formula & system & method & remark & result \\
\hline
amorphous-phase InGaZnO4 & O atom (bonded to 2 In and 1 Ga; 3.01 Å from the defect) at an O vacancy holding one H (charge +1; as H on metal; the missing O was bonded to 3 In and 1 Ga; nearest metals In at 2.2 Å, Ga at 2.3 Å, In at 2.3 Å, In at 2.7 Å and Ga at 3.6 Å) & HSE06 on r2SCAN geometries & such values missed their lab check; a learned potential made the glass & ¹⁷O quadrupole coupling C_Q (eQV_zz/h) 4.12 MHz \\
amorphous phase of In-Ga-Zn-O with 2:1:2 cation stoichiometry & O atom (bonded to 2 Ga and 2 Zn; 2.81 Å from the defect) at an O vacancy (charge +2; the missing O was bonded to 1 In and 2 Ga; nearest metals Ga at 2.6 Å, In at 2.7 Å, Ga at 2.8 Å, Zn at 3.3 Å and Ga at 3.3 Å) & HSE06 on r2SCAN geometries & such values missed their lab check; a learned potential made the glass & ¹⁷O quadrupole coupling C_Q (eQV_zz/h) -2.55 MHz \\
amorphous phase of In-Ga-Zn-O with 5:1:6 cation stoichiometry & O atom (bonded to 3 In and 1 Zn at 2.14 to 2.25 Å), defect-free, quenched sample 2 & LAK on r2SCAN geometries & such values missed their lab check; a learned potential made the glass; the sign means little, as η is near 1 & ¹⁷O quadrupole coupling C_Q (eQV_zz/h) -1.53 MHz \\
amorphous In-Ga-O with In:Ga = 1:5 & O atom (bonded to 1 In and 2 Ga; 3.93 Å from the defect) at an O vacancy holding one H (charge -1; as H on metal; the missing O was bonded to 1 In and 2 Ga; nearest metals Ga at 1.9 Å, In at 2.0 Å, Ga at 2.4 Å, Ga at 3.4 Å and Ga at 3.6 Å) & r²SCAN & such values missed their lab check; a learned potential made the glass; metals trap two of the electrons, and in HSE06 such forms are almost never as stable as charge +1 & ¹⁷O quadrupole coupling C_Q (eQV_zz/h) 4.62 MHz; EFG asymmetry parameter η 0.40 \\